formula	symmetry	system	functional	remark	result
CoPtCu4Al	Pm	-	PBEsol	-	mean atomic volume 12.3 Å3/atom
HfSTe	P2_1/m, no. 11	neutral sulfur interstitial, pure-element reservoirs, 24-atom supercell	r²SCAN+D3(BJ)+SOC	doubtful: it includes the strain energy of another functional's geometry	formation enthalpy 0.93 eV
MoWS3Se	Pmc2_1, no. 26	bromine incorporated on the sulfur sublattice (site 3 of 3), 1/12 substitution	rVV10	-	substitution energy 1.48 eV
NaAgF6	R-3	neutral Na vacancy, 32-atom cell	HSE06	-	computed max. energy gap near E_F 2.834 eV; computed energy gap between occupied and unoccupied states 0.000 eV; total magnetic moment per cell 1 μ_B; highest spin moment of any atom 0.131 μ_B
CdScAl2	I4/mmm, no. 139	-	LDA	-	D(E) averaged from about 0.4 eV below to about 0.4 eV above E_F 0.545 states/eV per atom
SmOF	Pnma, no. 62	(001) facet, 10.2-Å-thick slab	MACE-MPA-0+D3(BJ) (machine-learned potential)	-	specific surface energy 1.20 J/m2
Zr2HfSTe5	Cm, no. 8	free-standing 2D crystal, number of layers: 1	r²SCAN+rVV10	doubtful	E_vac − E_F 4.97 eV
scheelite-type WBaO4	-	ruthenium incorporated on the tungsten sublattice, 1/8 substitution	r²SCAN+rVV10	-	substitution energy 6.43 eV
ZrSe3	P2_1/m, no. 11	tungsten incorporated on the zirconium sublattice, 1/12 substitution	LDA	doubtful: it includes the strain energy of another functional's geometry	substitution energy 3.07 eV
WHfS4	P2_1, no. 4	(100) facet, 11.3-Å-thick slab	HSE03	-	ionization potential (IP) 5.10 eV
HgIn7P4As4	P1, no. 1	closely spaced dopants	GFN1-xTB (tight binding)	doubtful: the cell, or its vacuum, may be too small for this result	pair interaction energy (negative = attractive) 0.286 eV
K2HgTe2	Ibam	Bi substituting for Te, 1 in 12	r2SCAN	-	substitution energy 1.78 eV